DFT results

Within DD-PBE0, F_O in a-InGaZnO4 (at an O site originally bonded to Zn at 1.97 Å, Ga at 2.01 Å, In at 2.11 Å, In at 2.54 Å) (remark: a learned potential made the glass; not checked against measurements; one site in one model) is found to have a reaction energy of filling the O vacancy (negative if favourable) (from ½F2, charge 0 when empty and +1 when filled, Fermi level at the conduction band minimum) of -4.18 eV and a reaction energy of filling the O vacancy (negative if favourable) (from ½F2, charge +2 when empty and +1 when filled, Fermi level at the conduction band minimum) of -5.40 eV.
F_O in a-Ga2O3 (at an O site originally bonded to Ga at 1.86 Å, Ga at 1.86 Å, Ga at 1.91 Å) was studied in DD-PBE0 (remark: a learned potential made the glass; not checked against measurements; one site in one model), where its reaction energy of filling the O vacancy (negative if favourable) (from ½F2, charge 0 when empty and +1 when filled, Fermi level at the conduction band minimum) equals -2.92 eV and its reaction energy of filling the O vacancy (negative if favourable) (from ½F2, charge +2 when empty and +1 when filled, Fermi level at the conduction band minimum) equals -6.80 eV.